At the r²SCAN with independent particles and HSE06's gap, at 589 nm level, CaGeO3 wollastonite (P-1) (gap: HSE06, wavelength: 589, thickness: 500) shows a refractive index at 589 nm (for photon energies below the direct gap) of 1.71 and a birefringence at 589 nm (if below the direct band gap) of 0.046.

At the r²SCAN with independent particles and HSE06's gap, at 589 nm level, YLa3O6 (No. 148) (gap: HSE06, wavelength: 589, thickness: 500) shows a refractive index at 589 nm (for photon energies below the direct gap) of 1.965 and a birefringence at 589 nm (if below the direct band gap) of 0.009.

According to r²SCAN with independent particles and HSE06's gap, at 589 nm, BaGeS3 (P21/c) (gap: HSE06, wavelength: 589, thickness: 500) has a refractive index at 589 nm (for photon energies below the direct gap) of 2.30 and a birefringence at 589 nm (if below the direct band gap) of 0.145.

According to r²SCAN with independent particles and G0W0's gap, at 589 nm, Ba2MgH6 (P-3m1) (gap: G0W0, wavelength: 589, thickness: 500) has a refractive index at 589 nm (for photon energies below the direct gap) of 2.00 and a birefringence at 589 nm (if below the direct band gap) of 0.023.